ScInF6 (space group R-3) (gap: HSE06, wavelength: 589, thickness: 500) was studied in r2SCAN+rVV10 with independent particles and HSE06's gap, where its independent-particle electronic dielectric constant equals 2.19.